Computed values

formula	space group	case	theory	remark	result
tetragonal Ta₂Co	I4/mcm, #140	Pd(Co), 1/8 substitution	r2SCAN	doubtful: the average over energy may be far from the value at the Fermi level itself, and can even change the other way	electronic density of states near the Fermi level (within about 0.4 eV) 0.847 states/eV per atom
IrRh2NiAl4	R-3m	(10-10) surface, 6.0 Å film	r²SCAN+rVV10	-	electronic density of states near the Fermi level (within about 0.2 eV) 0.269 states/eV per atom
triclinic WAl₄	P1, #1	Cu(Al) (site 5 of 7), 1/24 substitution	HSE06	-	electronic density of states near the Fermi level (within about 0.4 eV) 0.225 states/eV per atom
cubic YB₆	Pm-3m, #221	Se(B), 1/24 substitution	LDA	-	electronic density of states near the Fermi level (within about 0.4 eV) 0.148 states/eV per atom
orthorhombic CaMg₂MnSe₄	Fmmm, #69	As(Se) (next to 1 Ca, 4 Mg and 1 Mn), 1/16 substitution	r²SCAN+rVV10	-	net spin magnetization integrated over the cell 1 Bohr magnetons; highest spin moment of any atom 4.466 Bohr magnetons
NbV2	P63/mmc	(10-10) surface, 8.7 Å film	HSE06	doubtful: it includes the strain energy of another functional's geometry	specific surface energy 2.83 J m-2
Ta4VNi	Amm2	-	PBEsol	-	electronic density of states near the Fermi level (within about 0.4 eV) 1.088 states/eV per atom; mixing energy relative to V₅Ni and Ta₅Ni in the Cmmm structure 5.770 meV/atom
Cd6Se5Te	Pm	P substituting for Se (site 3 of 5), 1 in 10	TASK	doubtful	net spin magnetization integrated over the cell 0.482 Bohr magnetons; highest spin moment of any atom 0.094 Bohr magnetons
(010)-oriented monoclinic InAl₂B₂As₅ surface	Cm, #8	7.5 Å thick layer	HISS	-	calculated min. direct gap 1.795 eV
(010)-oriented orthorhombic V₂FePt₃ surface	Cmmm, #65	5.7 Å thick layer	r²SCAN+rVV10	not the ground state; doubtful: it includes the strain energy of another functional's geometry	specific surface energy 3.04 J m-2
Hf3RhCo2Al3	-	(10-10) film, about 12 Å thick (on the ordered crystal's own axes)	HSE06	-	calculated band-gap energy 0.00 eV
(001)-oriented orthorhombic Y₂Al surface	Pnma, #62	4.7 Å thick layer	optB88-vdW	doubtful: it includes the strain energy of another functional's geometry	specific surface energy 1.36 J m-2